We ran r²SCAN on monoclinic La3AuSn3 (C2/m) and found that its EFG V_zz (Au) is 10.0 ×10²¹ V/m², its EFG asymmetry parameter η at the Au site is 0.08, its absolute value of eQV_zz/h at the gold nucleus is 132 MHz and its highest pure quadrupole resonance frequency of gold is 66.3 MHz.
We ran r²SCAN on tetragonal MgHf2Pt9 (P4/mmm) and found that its EFG V_zz (Hf) is -0.95 ×10²¹ V/m².
We ran r²SCAN on monoclinic Ca8Ir2Zn (Cm) and found that its EFG V_zz (Ir) is -7.23 ×10²¹ V/m², its EFG asymmetry parameter η at the Ir site is 0.28, its absolute value of eQV_zz/h at the iridium nucleus is 143 MHz and its highest pure quadrupole resonance frequency of iridium is 72.2 MHz.
We ran r²SCAN+U on monoclinic Zn2NiIrO6 (P2_1/c) and found that its EFG V_zz (Ir) is 15.5 ×10²¹ V/m², its EFG asymmetry parameter η at the Ir site is 0.34, its absolute value of eQV_zz/h at the iridium nucleus is 306 MHz and its highest pure quadrupole resonance frequency of iridium is 156 MHz.
When hexagonal MnAuGa (P-6m2) is calculated with r²SCAN, the EFG V_zz (Au) is 14.9 ×10²¹ V/m² and the EFG asymmetry parameter η at the Au site is 0.00.
When orthorhombic Nb3Rh2Ir3 (Pmmm) is calculated with r²SCAN, the EFG V_zz (Rh) is 0.69 ×10²¹ V/m².
We ran r²SCAN on tetragonal Rh4PtZn2Sn (P4/mmm) and found that its EFG V_zz (Pt) is -2.99 ×10²¹ V/m² and its EFG asymmetry parameter η at the Pt site is 0.00.
We ran r²SCAN on Hf3Ti2Pt3 (P63/mcm) and found that its EFG V_zz (Hf) is -10.6 ×10²¹ V/m², its EFG asymmetry parameter η at the Hf site is 0.01, its absolute value of eQV_zz/h at the hafnium nucleus is 865 MHz and its highest pure quadrupole resonance frequency of hafnium is 185 MHz.
We ran r²SCAN on monoclinic Y8PtIn2 (C2/m) and found that its EFG V_zz (Pt) is -7.57 ×10²¹ V/m² and its EFG asymmetry parameter η at the Pt site is 0.79.
When tetragonal SrIr4In8 (I4/mmm) is calculated with r²SCAN, the EFG V_zz (Ir) is -10.9 ×10²¹ V/m² and the EFG asymmetry parameter η at the Ir site is 0.07.
We ran r²SCAN on wurtzite-stannite Cu2HgGeS4 (Pmn21) and found that its EFG V_zz (Hg) is 5.30 ×10²¹ V/m² and its EFG asymmetry parameter η at the Hg site is 0.64.
We ran r²SCAN on VIrPtZn (P4mm) and found that its EFG V_zz (Ir) is 18.1 ×10²¹ V/m² and its EFG asymmetry parameter η at the Ir site is 0.00.
We ran r²SCAN on orthorhombic Sc2PtSi3 (Fmmm) and found that its EFG V_zz (Pt) is 16.1 ×10²¹ V/m² and its EFG asymmetry parameter η at the Pt site is 0.00.
When Ti4Pd4Au (I4/mmm) is calculated with r²SCAN, the EFG V_zz (Au) is -12.7 ×10²¹ V/m², the EFG asymmetry parameter η at the Au site is 0.00, the absolute value of eQV_zz/h at the gold nucleus is 168 MHz and the highest pure quadrupole resonance frequency of gold is 84.2 MHz.
We ran r²SCAN on orthorhombic Sr2AuSn3 (Fmmm) and found that its EFG V_zz (Au) is 21.5 ×10²¹ V/m², its EFG asymmetry parameter η at the Au site is 0.03, its absolute value of eQV_zz/h at the gold nucleus is 284 MHz and its highest pure quadrupole resonance frequency of gold is 142 MHz.
When orthorhombic SrNiPtAl5 (Imm2) is calculated with r²SCAN, the EFG V_zz (Pt) is 2.50 ×10²¹ V/m² and the EFG asymmetry parameter η at the Pt site is 0.01.